Computed values

Q: What does LAK give for Ag (Fm3̄m) ((111) biaxial strain, ε = -0.75%) (remark: doubtful: the k-mesh, or the interpolation on it, may be too coarse)?
A: The strain energy is 1.119 meV/atom and the avg. in-plane stress (+ = tension) is -1.221 GPa.

Q: What does GFN1-xTB (tight binding) give for GaAl2As3 (P3m1) (+1.2% biaxial strain in the (0001) plane)?
A: The strain energy is 2.454 meV/atom and the avg. in-plane stress (+ = tension) is 1.428 GPa.